{"compound": "monoclinic TaPd2Au6", "space_group": "C2/m, no. 12", "system": "(001) slab, 12.2 Å thick film", "method": "DFT (PBEsol)", "E_vac − E_F [eV]": 5.03}
{"compound": "DyNi2Ge2", "space_group": "I4/mmm", "system": "(100) surface, 4.0 Å film", "method": "DFT (PBEsol)", "theoretical electronic band gap [eV]": 0.00}
{"compound": "MoP", "space_group": "P3m1", "system": "Zr substituting for Mo, 1 in 18", "method": "DFT (PBEsol)", "substitutional energy [eV]": -0.72}
{"compound": "trigonal NaCaYF6", "space_group": "P3, no. 143", "system": "neutral V_{F} defect (next to 2 Ca, 8 F, 1 Na and 1 Y), 27-atom host supercell", "method": "hybrid DFT (HSE06)", "theoretical largest gap near E_F [eV]": 6.666, "theoretical occupied-unoccupied gap [eV]": 1.618, "net magnetic moment of the simulation cell (spin only) [Bohr magnetons]": 1, "maximum local spin moment [Bohr magnetons]": 0.203}
{"compound": "rhombohedral MnNiSTe", "space_group": "R3m, no. 160", "system": "neutral Ni_{S} defect, 28-atom supercell, elemental reference states", "method": "rVV10", "defect formation energy [eV]": 2.77}
{"compound": "orthorhombic Fe3Ir", "space_group": "Pmmn, no. 59", "system": "(100) slab, 4.0 Å thick film", "method": "DFT (PBEsol)", "near-Fermi-level density of states (DOS, window half-width ≈ 0.2 eV) [states/eV per atom]": 1.741, "spin polarization near E_F [%]": -14.17, "maximum local spin moment [Bohr magnetons]": 2.529}
{"compound": "tetragonal ZrRh2Cu", "space_group": "P4/mmm, no. 123", "system": "Zn_{Cu} defect, 1/8 substitution", "method": "r²SCAN+D3(BJ)", "remark": "doubtful", "near-Fermi-level density of states (DOS, window half-width ≈ 0.4 eV) [states/eV per atom]": 0.703}
{"compound": "trigonal Sr6PdNi", "space_group": "P-31c, no. 163", "system": "neutral V_{Sr} defect, 32-atom host supercell", "method": "optB88-vdW", "maximum local spin moment [Bohr magnetons]": 0.000}
{"compound": "CrB-type HfAl", "space_group": "Cmcm", "system": "(110) surface, 12.3 Å film", "method": "DFT (r2SCAN)", "near-Fermi-level density of states (DOS, window half-width ≈ 0.2 eV) [states/eV per atom]": 0.832}
{"compound": "hexagonal Hf6MnAsP", "space_group": "P-6, no. 174", "method": "PBEsol+SOC", "magnetization M [Bohr magnetons per atom]": 0.12}
{"compound": "orthorhombic CaLaCuSe2Te", "space_group": "Cmcm, no. 63", "method": "DFT (PBEsol)", "theoretical largest gap near E_F [eV]": 0.838, "theoretical occupied-unoccupied gap [eV]": 0.838}
{"compound": "orthorhombic Fe2CoPt3", "space_group": "Cmmm, no. 65", "method": "DFT (PBEsol)", "theoretical electronic band gap [eV]": 0.00}
{"compound": "rhombohedral Ru3IrS8", "space_group": "R-3, no. 148", "method": "DFT (r2SCAN)", "density [g/cc]": 6.951, "mean nearest-neighbour (NN) spacing [Å]": 2.323, "a-axis length [Å]": 7.990, "cell parameter along the c axis [Å]": 9.747, "mean Ir–neighbor distance (6 nearest neighbors) [Å]": 2.368, "mean Ru–neighbor distance (6 nearest neighbors) [Å]": 2.346}
{"compound": "tetragonal MnNi4Ge6", "space_group": "I-42m, no. 121", "method": "WC", "remark": "doubtful: it includes the strain energy of another functional's geometry", "ΔE_f [eV per atom]": -0.08}
{"compound": "hexagonal Pt2Te", "space_group": "P6_3/mmc, no. 194", "system": "P_{Te} defect, 1/8 substitution", "method": "vdW-DF3-opt1", "substitutional energy [eV]": -0.21}
{"compound": "monoclinic YAg8Al4", "space_group": "C2/m, no. 12", "system": "Tl_{Al} defect, 1/8 substitution", "method": "hybrid DFT (HSE06)", "substitutional energy [eV]": 1.18}